DFT results

Si(100)-2×1 saturated with one NH2 and one H per dimer (NH2 groups aligned on one side of the row), band of the symmetric C-H stretch of CH3 bonded to C (3 modes per cell) at the reacting site after the step N-H* + Hf(NEtMe)4 → N-Hf(NEtMe)3* + HNEtMe, simulation cell of 1.2 nm² by r2SCAN+rVV10 (remark: not checked against measurements; the product may have lower forms) -> infrared intensity (per cell, field normal to the surface) 20 km/mol
Q³ α-cristobalite SiO2(101) surface (4.9 SiOH nm⁻²), band of the symmetric C-H stretch of CH3 bonded to O (one mode per cell) at the reacting site after the step O-HfCl3* + MeOH → O-HfCl2(OMe)* + HCl (earlier: HfCl4 binds at O-H and loses Cl as HCl), simulation cell of 1.6 nm² by rev-vdW-DF2 (remark: not checked against measurements; the product may have lower forms) -> infrared intensity (per cell, field normal to the surface) 1.5 km/mol
amorphous HfO2 surface model (OH coverage = 6.7 nm⁻²), band of the bend of OH bonded to two Hf (the highest in wavenumber of 5 such; one mode per cell) at the reacting site after the step O-H* + O-HfCl3* → (O)2HfCl2* + HCl (earlier: HfCl4 binds at O-H and loses Cl as HCl), simulation cell of 1.2 nm² by r2SCAN+rVV10 (remark: not checked against measurements; one small patch, and a learned potential made the glass; the product may have lower forms) -> infrared intensity (per cell, field normal to the surface) 52 km/mol
β-Si3N4(10-10) with 4.5 NH2 and 4.5 NH per nm², band of the symmetric N-H stretch of hydrogen-bonded NH2 bonded to Si (one mode per cell) at the reacting site after the step N-H* + SiMe3(NMe2) → N-SiMe3* + HNMe2, 1.3 nm² cell by HSE06-D3(BJ) (remark: not checked against measurements; the product may have lower forms) -> infrared intensity (per cell, field normal to the surface) 5.1 km/mol
bare Mo(110), band of the skeletal bend at N bonded to two C and two Mo (mixed with the rock of CH3 bonded to N; symmetric Mo-N stretch of N bonded to two C and two Mo; one mode per cell) at the reacting site before the step NMe2* → NMe* + CH3* (earlier: NMe2 is adsorbed alone), 1.1 nm² cell by r2SCAN+rVV10 (remark: not checked against measurements) -> infrared intensity (per cell, field normal to the surface) 0.0 km/mol